{"formula": "monoclinic HfO2", "sg": "P21/c", "case": "In on Hf's site next to Sn on Hf's site, charge -1, atom: In with 7 O at 2.10 to 2.39 Å, part of the defect", "xc": "r2SCAN", "ground-state Bader charge of In [e]": 2.01}
{"formula": "zinc-blende InP", "sg": "F-43m", "case": "nearest-neighbor N_P–O_P pair, in the q = +1 charge state", "xc": "r2SCAN", "Bader charge of one In atom 1.6 Å from the defect center [e]": 0.98, "avg. Bader charge (4 In sites, 3.1 Å from defect center) [e]": 0.97, "avg. Bader charge (2 P sites, 3.3 Å from defect center) [e]": -0.83, "Bader charge of one P atom 3.6 Å from the defect center [e]": -0.82, "Bader charge of one In atom 4.2 Å from the defect center [e]": 1.00, "Bader charge of one In atom 4.3 Å from the defect center [e]": 0.94}